Calculated properties

Within LDA, tetragonal LuScAs2O8 (I-4m2, #119) (remark: doubtful) is found to have an orientationally averaged effective hole mass (harmonic average) of 2.022 m0.
Within TASK, rhombohedral KGeP (R3m, #160) is found to have an orientationally averaged effective hole mass (harmonic average) of 0.734 m0.
hexagonal Na2Be2SbAs (P-6m2, #187) (1 + 1 superlattice) was studied in MS0, where its orientationally averaged effective hole mass (harmonic average) equals 0.334 m0.
Al5AsSb4 (I-4) was studied in HLE17, where its orientationally averaged effective hole mass (harmonic average) equals 0.219 m0.
SrCaMgTe3 (C2/c) was studied in PBEsol+D3(BJ), where its orientationally averaged effective hole mass (harmonic average) equals 0.317 m0.
cubic KSrHgSb (F-43m, #216) was studied in WC, where its orientationally averaged effective hole mass (harmonic average) equals 0.331 m0.
orthorhombic GaBNAs (Amm2, #38) was studied in AK13, where its orientationally averaged effective hole mass (harmonic average) equals 0.338 m0.
Within r2SCAN, orthorhombic Sn2PbSiO8 (Cmmm, #65) is found to have an orientationally averaged effective hole mass (harmonic average) of 1.700 m0.